Calculated properties

compound & symmetry & functional & remark & CaLa$_2$CSn–SrLa$_2$CSn mixing energy (P4/mmm endmembers as reference) [meV atom⁻¹] \\
\hline
SrCaLa4C2Sn2 & I4/mmm & r2SCAN & doubtful: the cell and its end members may not have kept one structure & 2.510 \\